DFT results

Task: estimate the r2SCAN result for metamunirite (sodium metavanadate).
Answer: Na-site Vzz 0.59 ×10²¹ V/m², Na-site field-gradient asymmetry parameter 0.72, Na quadrupolar coupling magnitude 1.49 MHz, highest Na NQR frequency 0.806 MHz, V-site Vzz -3.70 ×10²¹ V/m² and V-site field-gradient asymmetry parameter 0.51

Task: estimate the r2SCAN result for CaLa2Sn5 (space group #63).
Answer: Ca-site Vzz 0.87 ×10²¹ V/m², Ca-site field-gradient asymmetry parameter 0.95, Ca quadrupolar coupling magnitude 0.863 MHz, highest Ca NQR frequency 0.167 MHz, La-site Vzz 2.13 ×10²¹ V/m² and La-site field-gradient asymmetry parameter 0.55

Q: What does r2SCAN+rVV10 give for Cu2SiTe4 (space group #111)?
A: The Cu-site Vzz is 0.91 ×10²¹ V/m², the Cu-site field-gradient asymmetry parameter is 0.51, the Cu quadrupolar coupling magnitude is 4.83 MHz, the highest Cu NQR frequency is 2.52 MHz, the Si-site Vzz is -0.11 ×10²¹ V/m² and the Si-site field-gradient asymmetry parameter is 0.00.

Q: What does r2SCAN+rVV10 give for BaSrIr2Si2 (space group #99)?
A: The Ba-site Vzz is -10.4 ×10²¹ V/m², the Ba-site field-gradient asymmetry parameter is 0.00, the Ba quadrupolar coupling magnitude is 59.2 MHz, the highest Ba NQR frequency is 29.6 MHz, the Sr-site Vzz is -4.14 ×10²¹ V/m² and the Sr-site field-gradient asymmetry parameter is 0.00.